* vanadium germanide VGe (No. 63), no spin: DFT (r2SCAN) formation energy -0.01 eV atom⁻¹
* TiNb2 (Fd-3m): DFT (r2SCAN) formation energy 0.22 eV atom⁻¹
* aluminum sulfide (No. 167): hybrid DFT (HSE06) formation energy -1.17 eV atom⁻¹; vs experiment: Al2S3 (P61): formation enthalpy = -724 kJ/mol (single crystal, 298 K)
* WSiP3 (No. 164): rev-vdW-DF2 formation energy -0.29 eV atom⁻¹
* Ba2HgSbO6 (No. 225): DFT (r2SCAN) formation energy -1.89 eV atom⁻¹
* CdSn3GeTe2Se3 (No. 156): r²SCANh formation energy -0.35 eV atom⁻¹
* strontium magnesium tin oxide SrMgSn2O6 (No. 146): DFT (r2SCAN) formation energy -2.34 eV atom⁻¹
* potassium platinum oxide KPt2O3 (No. 166): optB86b-vdW formation energy -0.83 eV atom⁻¹
* indium aluminum antimonide In2AlSb3 (No. 119): HSEsol formation energy -0.21 eV atom⁻¹
* FeGe (Pnma): DFT (r2SCAN) formation energy 0.06 eV atom⁻¹
* B6O7N5H11 (No. 4): HSE06+D3 formation energy -1.30 eV atom⁻¹
* molybdenum trioxide (No. 157): r²SCAN+rVV10 formation energy -2.07 eV atom⁻¹; vs experiment: MoO3 (orthorhombic MoO3 type, Pnma): formation enthalpy = -180.3 kcal/mol, or -1.955 eV/atom (298 K)
* zirconium tungsten oxide ZrW3O8 (No. 156): r²SCAN+U formation energy -2.37 eV atom⁻¹
* platinum silver hydride Pt2Ag5H4 (No. 65): r²SCAN+D4 formation energy 0.00 eV atom⁻¹
* GeSb2I2 (No. 166): HSE06+D3 formation energy -0.12 eV atom⁻¹
* MgNi3O6 (C2/m): DFT (r2SCAN) formation energy -1.39 eV atom⁻¹
* PbBi2Se4 (R-3m): HSE06+D3 formation energy -0.47 eV atom⁻¹
* In3AlF6 (R-3): DFT (r2SCAN) formation energy -2.62 eV atom⁻¹
* cadmium indium lead phosphide CdIn2PbP4 (No. 121), no spin: r²SCAN+rVV10 formation energy -0.15 eV atom⁻¹
* CsAlTiO4 (Pna21): r²SCAN+rVV10 formation energy -3.10 eV atom⁻¹
* In-Bi compound InBi2 (No. 129): DFT (r2SCAN) formation energy 0.06 eV atom⁻¹
* Cs2AgAlBr6 (Fm-3m): hybrid DFT (HSE06) formation energy -1.39 eV atom⁻¹
* Na2SnGeI3Br3 (No. 146): r²SCAN+rVV10 formation energy -0.95 eV atom⁻¹
* HZO (No. 51): DFT (r2SCAN) formation energy -3.73 eV atom⁻¹